Within r2SCAN+rVV10 on rev-vdW-DF2 geometries, an ordered monolayer of the phosphonic acid C11H26NO3P (R-PO(OH)2 → RPO3H* + H*, R = 11-aminoundecyl, H* on a surface anion) on clean TiO₂ anatase (101) (remark: not checked against measurements; a small difference, which magnifies errors) is found to have a reaction energy per additional molecule as coverage goes from 2.58 to 3.45 nm⁻² (negative if favourable) of -2.8 eV.